Calculated properties

When Al4Cu3LiTe8 [P-4] is calculated with DFT (r2SCAN), the net moment is 0.00 μB/atom. We ran DFT (r2SCAN) on AgCaTe2 [P1] and found that its net moment is 0.00 μB/atom. We ran DFT (r2SCAN) on Lu2CaSrO5 [P2_1/m] and found that its net moment is 0.00 μB/atom. We ran r2SCAN+D4 on Pt2ZrHfGeSi [P2_1/m] and found that its net moment is 0.00 μB/atom.